Simulation summary

Task: estimate the RPBE at r2SCAN's lattice result for the N-S pair (N_Si–S_Si) in Si (elemental silicon) (trigonal C_3v center, charge q = +1).
Answer: average N–Si bond length (3 bonds of the defect N, 64-site supercell, single k-point) 1.850 Å and average S–Si bond length (3 bonds of the defect S, 64-site supercell, single k-point) 2.317 Å